DFT results

[r2SCAN] YCu2F8 in I422: average Y Bader charge = 2.43 e, average Cu Bader charge = 1.51 e, average F Bader charge = -0.68 e
[r²SCAN+rVV10 shifted to the HSE06 gap] PuYCs₂S₄ in #10: long-wavelength refractive index = 2.20, high-frequency relative permittivity = 4.84, n(589 nm) = 2.42, long-wavelength Δn = 0.140, birefringence Δn at 589 nm = 0.288, direct absorption edge (α = 1 μm⁻¹) = 2.08 eV
[r2SCAN] Ag₃SCl in #4: energy spacing of the two uppermost valence bands = 0.00 eV
[r²SCAN+rVV10] InBeRbCl₄ in #11: electron DOS mass mde = 2.4 m₀, NC (300 K) = 9.3e+19 per cm³, energy of the next conduction band above the lowest one = 0.33 eV, hole eff. mass = 1.9 m₀, m*_DOS,h = 6.5 m₀, valence band effective density of states Nv at 300 K = 4.2e+20 per cm³
[HSE06] C₂H₂AgClN₂S₂ in #19: calculated direct band gap = 3.78 eV, calculated E_gap with SO coupling = 3.49 eV
[r²SCAN+rVV10] PaSc₂Tl₂Se₆ in #12: electron DOS mass mde = 4.6 m₀, NC (300 K) = 2.5e+20 per cm³, energy difference from the first conduction band to the next with the same spin = 0.01 eV, m*_DOS,h = 15 m₀, valence band effective density of states Nv at 300 K = 1.5e+21 per cm³, separation of the two highest valence bands in the VBM spin channel = 1.08 eV
[r²SCAN with spin–orbit coupling] HfCrN in #129: magnetocrystalline anisotropy energy per unit volume = 0.83 MJ/m³, MAE = 0.19 meV per magnetic atom
[GW (G0W0@r²SCAN)] fergusonite lutetium tantalate in #15: calculated direct band gap = 6.49 eV, QP renormalization factor Z_VBM = 0.78, CBM quasiparticle weight Z = 0.82, calculated E_gap with SO coupling = 6.30 eV, calculated lowest direct bandgap including spin-orbit interaction = 6.43 eV
[r²SCAN+U] FeMnLa₂O₆ in #12: G = 71.0 GPa, modulus of elasticity = 186 GPa, Poisson's ratio = 0.31, mass per unit volume = 6.57 g/cm³, bulk modulus under hydrostatic loading = 161 GPa, universal anisotropy index (5G_V/GR + KV/KR − 6) = 0.50
[r2SCAN] BiAc₂HO in #119: imaginary part of the dielectric constant due to interband transitions at 3 eV = 9.4, imaginary part of the dielectric constant due to interband transitions at 5 eV = 7.2
[r2SCAN] NaCl-type praseodymium mononitride: enthalpy of formation = -1.5 eV atom⁻¹; vs experimental value: formation enthalpy = -327 kJ/mol (rock salt)
[r2SCAN] Al₂CuPd₈ in #12 (remark: metallic, and in good metals electrons carry most of the heat): Pugh's ratio B/G = 3.52, longitudinal elastic wave velocity (vl) = 4.84 km s⁻¹, transverse wave speed cT = 2.20 km s⁻¹, Debye-averaged speed of sound = 2.48 km s⁻¹, Debye temperature = 303 K, minimum lattice thermal conductivity κ_min = 0.87 W/m·K